Within DFT-LDA, the molybdenum titanium sulfide Mo<sub>3</sub>TiS<sub>8</sub> (#187) is found to have a formation enthalpy of -1.2 eV per atom.
orthorhombic LuCrO<sub>3</sub> (at 6 gigapascals) was studied in PET-OMat-S+D3(BJ) (machine-learned potential) (remark: not the ground state), where its frequency of the lowest Γ-point optical mode (negative values denote imaginary frequencies) equals 80.15 cm^-1.